Simulation summary

Q: What does SevenNet-l3i5+D3(BJ) (machine-learned potential) give for RbKNaTiOF<sub>5</sub> in Imm2, no. 44 (remark: doubtful: the cell and its end members may not have kept one structure)?
A: The alloy formation enthalpy from the I4mm parent compounds K<sub>2</sub>NaTiOF<sub>5</sub> and Rb<sub>2</sub>NaTiOF<sub>5</sub> is 1.444 meV atom⁻¹.